[PET-MAD-S 1.6 (machine-learned potential)] BeSrSbH (space group P3m1, trigonal), +1.5% uniaxial deformation along [0001] (remark: without LO-TO splitting): highest optical phonon frequency at Γ = 1494 cm⁻¹
[PBEsol] PdIrSc₂ (space group Cmmm, orthorhombic): atomic volume = 16.8 Å³/atom